DFT results

According to transition-state theory on optB88-vdW//r²SCAN+rVV10, the reaction O-H* + PH2(tBu) → O-PH2* + isobutane (PH2(tBu) = (tert-butyl)phosphine) on amorphous Al₂O₃ with 7.2 OH per 100 Å² of surface (1.11 nm² surface unit cell, gas-phase pressure of 10 Pa) (remark: r2SCAN+rVV10 missed its lab check on sticking probabilities; one patch of a glass that a learned potential made; other bonds change too; the slab has a lower form; with estimated vibrations) has a log10 of the site-normalised net rate (s⁻¹) at 150 °C, parallel reactions not considered of -22.2, a log10 of the site-normalised net rate (s⁻¹) at 250 °C, parallel reactions not considered of -17.9, a log10 of the site-normalised net rate (s⁻¹) at 350 °C, parallel reactions not considered of -15.0 and a log10 of the site-normalised net rate (s⁻¹) at 450 °C, parallel reactions not considered of -12.9.
According to transition-state theory on ωB97M-V//r²SCAN+rVV10, the reaction WF5* + H2 → WHF4* + HF on methyl-terminated amorphous SiO₂ (model SiOCH, 2.8 Si-CH₃ nm⁻² and 1.4 OH nm⁻²) with WF₆ chemisorbed via O-H* + WF₆ → O-WF₅* + HF (1.45 nm² surface unit cell, gas-phase pressure of 10 Pa) (remark: not checked against measurements; one patch of a glass that a learned potential made; the slab may have a lower form) has a log10 of the site-normalised net rate (s⁻¹) at 150 °C, parallel reactions not considered of -19.6, a log10 of the site-normalised net rate (s⁻¹) at 250 °C, parallel reactions not considered of -15.4, a log10 of the site-normalised net rate (s⁻¹) at 350 °C, parallel reactions not considered of -12.6 and a log10 of the site-normalised net rate (s⁻¹) at 450 °C, parallel reactions not considered of -10.6.
At the transition-state theory on ωB97M-V//r²SCAN+rVV10 level, the reaction Ru(C5H5)* + H2 → RuH* + CpH on amorphous Si3N4 with 4.3 NH2 and 4.3 NH per nm², carrying the product of N-H* + RuCp2 → N-Ru(C5H5)* + CpH (1.16 nm² surface unit cell, gas-phase pressure of 10 Pa) (remark: not checked against measurements; from a constrained structure, not a true saddle; its edge-sharing tetrahedra may be unusually reactive; one patch of a glass that a learned potential made; the reference surface relaxed to a lower form; the slab has a lower form; the surface rearranged as it relaxed; with estimated vibrations) shows a log10 of the site-normalised net rate (s⁻¹) at 150 °C, parallel reactions not considered of -26.4, a log10 of the site-normalised net rate (s⁻¹) at 250 °C, parallel reactions not considered of -20.1, a log10 of the site-normalised net rate (s⁻¹) at 350 °C, parallel reactions not considered of -15.8 and a log10 of the site-normalised net rate (s⁻¹) at 450 °C, parallel reactions not considered of -12.7.
According to transition-state theory on optB88-vdW//r²SCAN+rVV10, the reaction Hf(NMe2)4 → HfC8H24N4(H)* (in which the surface's O-H bond parts, with what it took from the surface in brackets; Hf(NMe2)4 = tetrakis(dimethylamido)hafnium) at a full inhibitor layer of pivalic acid (bound by tBuCOOH + OH* → C5H9O2* + H2O; 3.3 per nm²), less one molecule per cell, on amorphous HfO2 with 6.7 OH per nm² (1.19 nm² cell, gas at 10 Pa) (remark: not checked against measurements; a product has no bond to the surface, and might desorb; an unconfirmed saddle; one patch of a glass that a learned potential made; the product can fall back, so it assumes a further step that takes 1 s; with estimated vibrations) has a log10 of the site-normalised net rate (s⁻¹) at 150 °C, parallel reactions not considered of -10.6, a log10 of the site-normalised net rate (s⁻¹) at 250 °C, parallel reactions not considered of -12.3 and a log10 of the site-normalised net rate (s⁻¹) at 350 °C, parallel reactions not considered of -13.7.